{"formula": "Nb6Ru5Pt", "sg": "C2/m", "xc": "DFT (r2SCAN)", "computed band gap including spin-orbit coupling [eV]": 0.00}
{"formula": "Sr3Cu2Zn2Bi4", "sg": "P-3m1", "xc": "hybrid DFT (HSE06)", "computed band gap including spin-orbit coupling [eV]": 0.00}
{"formula": "K2PaU3O12", "sg": "R-3m", "xc": "DFT (r2SCAN)", "computed band gap including spin-orbit coupling [eV]": 0.00}
{"formula": "Ba3LuIr2O9", "sg": "P63/mmc", "xc": "DFT (r2SCAN)", "computed band gap including spin-orbit coupling [eV]": 0.00}
{"formula": "Ca3Au4Sn4", "sg": "Immm", "xc": "DFT (r2SCAN)", "computed band gap including spin-orbit coupling [eV]": 0.00}
{"formula": "YUPt6", "sg": "P4/mmm", "xc": "DFT (r2SCAN)", "computed band gap including spin-orbit coupling [eV]": 0.00}
{"formula": "PuAuBi2", "sg": "P4/nmm", "xc": "r²SCAN+rVV10", "computed band gap including spin-orbit coupling [eV]": 0.00}
{"formula": "EuSb2O6", "sg": "P-31m", "xc": "DFT (r2SCAN)", "computed band gap including spin-orbit coupling [eV]": 0.00}